Computed values

1. NiCo<sub>2</sub>Nb (P4/mmm): PBEsol (remark: without LO-TO splitting) highest zone-center phonon 269 cm-1
2. Al<sub>2</sub>CoMn<sub>2</sub>Fe (I4/mmm): PBEsol+SOC computed band gap 0.00 eV